First-principles data

With PBEsol, we obtain for a neutral Ag vacancy in AgH [P3m1] (36-atom cell) a mean outward shift of the defect site's first shell of neighbours of -0.083 Å and a largest shift of a host atom of 0.176 Å.
With PBEsol, we obtain for a neutral Rh vacancy in RhPtO4 [Cmmm] (24-atom simulation cell) a mean outward shift of the defect site's first shell of neighbours of 0.022 Å and a largest shift of a host atom of 0.066 Å.
With PBEsol, we obtain for a neutral S vacancy (site 4 of 5) in Zn6S5Se [P3m1] (36-atom simulation cell) a mean outward shift of the defect site's first shell of neighbours of -0.315 Å and a largest shift of a host atom of 0.563 Å.
With PBE, we obtain for neutral Al on the Ga site in In2GaAlN4 [P3m1] (32-atom simulation cell) a mean outward shift of the defect site's first shell of neighbours of -0.054 Å and a largest shift of a host atom of 0.058 Å.
With LDA, we obtain for a neutral Si vacancy (next to 1 Co, 4 Ni and 4 Ti) in TiCoNi2Si2 [Pmc2_1] (24-atom simulation cell) a mean outward shift of the defect site's first shell of neighbours of -0.127 Å and a largest shift of a host atom of 0.461 Å.
Calculations on a neutral Nb vacancy (site 2 of 2) in Ti4Nb3Al9 [P4/mmm] (32-atom simulation cell) with r2SCAN yield a mean outward shift of the defect site's first shell of neighbours of -0.035 Å and a largest shift of a host atom of 0.073 Å.
Calculations on a neutral Sc vacancy in ScNi2Si2 [I4/mmm] (25-atom cell) with PBE yield a mean outward shift of the defect site's first shell of neighbours of 0.000 Å and a largest shift of a host atom of 0.052 Å.
Calculations on a neutral Hg vacancy (site 3 of 3) in Cd2Hg3ZnTe6 [P3m1] (36-atom simulation cell) with r2SCAN yield a mean outward shift of the defect site's first shell of neighbours of -0.268 Å and a largest shift of a host atom of 0.279 Å.
With r2SCAN+D3(BJ), we obtain for a neutral Cl vacancy (next to 1 Cd and 2 Zn) in Zn3CdCl8 [R-3m] (24-atom simulation cell) a mean outward shift of the defect site's first shell of neighbours of -0.123 Å and a largest shift of a host atom of 1.179 Å.
Calculations on a neutral Mg vacancy (site 1 of 3) in Mg3Zn4O7 [R3m] (42-atom simulation cell) with PBE yield a mean outward shift of the defect site's first shell of neighbours of 0.287 Å and a largest shift of a host atom of 0.311 Å.
With PBEsol, we obtain for neutral As on the In site (next to 6 Sb) in In3AsSb2 [P-3m1] (24-atom simulation cell) a mean outward shift of the defect site's first shell of neighbours of -0.089 Å and a largest shift of a host atom of 0.093 Å.
Calculations on a neutral I vacancy in Y3C2I [P-3m1] (24-atom cell) with r2SCAN yield a mean outward shift of the defect site's first shell of neighbours of -0.005 Å and a largest shift of a host atom of 0.016 Å.
With PBE, we obtain for a neutral Sn vacancy in Ag4In2SnSb [Pmm2] (32-atom simulation cell) a mean outward shift of the defect site's first shell of neighbours of -0.353 Å and a largest shift of a host atom of 1.361 Å.
With r2SCAN, we obtain for a neutral Zr-on-Ga antisite in Zr2Ga [I4/mcm] (24-atom cell) a mean outward shift of the defect site's first shell of neighbours of 0.058 Å and a largest shift of a host atom of 0.065 Å.
With PBE+D3(BJ), we obtain for a neutral S vacancy in InGa3Se3S [P3m1] (32-atom simulation cell) a mean outward shift of the defect site's first shell of neighbours of -0.112 Å and a largest shift of a host atom of 0.113 Å.
Calculations on a neutral Pb vacancy in PbSnSTe [R3m] (28-atom simulation cell) with PBEsol yield a mean outward shift of the defect site's first shell of neighbours of 0.076 Å and a largest shift of a host atom of 0.246 Å.
With PBE, we obtain for a neutral As vacancy (next to 1 As, 2 Os and 1 Ru) in OsRuAs4 [P2/m] (24-atom simulation cell) a mean outward shift of the defect site's first shell of neighbours of 0.164 Å and a largest shift of a host atom of 0.294 Å.
Calculations on a neutral F vacancy (4-fold site) in Li2MnF4 [Cmmm] (28-atom simulation cell) with PBEsol yield a mean outward shift of the defect site's first shell of neighbours of 0.017 Å and a largest shift of a host atom of 0.147 Å.
With r2SCAN, we obtain for a neutral Sn vacancy in Ag3Cu3AlSn [Pm] (32-atom simulation cell) a mean outward shift of the defect site's first shell of neighbours of -0.061 Å and a largest shift of a host atom of 0.505 Å.
With PBEsol, we obtain for a neutral As vacancy in AlInGa2P3As [Pm] (32-atom simulation cell) a mean outward shift of the defect site's first shell of neighbours of -0.269 Å and a largest shift of a host atom of 0.885 Å.
Calculations on a neutral Ge vacancy in α-quartz GeO2 [P3221] (27-atom cell) with LDA yield a mean outward shift of the defect site's first shell of neighbours of -0.261 Å and a largest shift of a host atom of 0.670 Å.
With r2SCAN, we obtain for a neutral Ge vacancy (site 6 of 6) in Ge2SeTe [P3m1] (36-atom simulation cell) (remark: doubtful: the result may have an error that comes from the set-up or the analysis) a mean outward shift of the defect site's first shell of neighbours of 0.009 Å.
With PBEsol, we obtain for neutral Pd on the Pt site in L12 Pd3Pt (32-atom simulation cell) a mean outward shift of the defect site's first shell of neighbours of 0.002 Å and a largest shift of a host atom of 0.002 Å.
Calculations on a neutral Zr vacancy (site 2 of 2) in Zr3Ag [Pm-3m] (32-atom cell) with r2SCAN yield a mean outward shift of the defect site's first shell of neighbours of -0.068 Å and a largest shift of a host atom of 0.135 Å.